Simulation summary

Co(CO)* on Co/Si-terminated CoSi(100) precovered with 9.4 SiCl/nm², in-plane cell area 1.17 nm² / rev-vdW-DF2 (remark: the layer rearranges into a higher form than its reference, and a lower one may exist) / shortest bond from adsorbate Co to surface Si 2.28 Å / shortest bond from adsorbate Co to surface Co 2.60 Å / Co-C bond length within the adsorbate 1.74 Å / C-O bond length within the adsorbate 1.16 Å
Co(acac)2 adsorbed on Si-terminated CoSi2(111), acac: acetylacetonate / rev-vdW-DF2 / shortest bond from adsorbate Co to surface Si 2.44 Å / shortest bond from adsorbate C to surface Si 2.02 Å / shortest bond from adsorbate O to surface Si 1.73 Å / shortest bond from adsorbate O to surface Co 2.06 Å / longest C-C bond length within the adsorbate 1.53 Å / longest Co-O bond length within the adsorbate 1.99 Å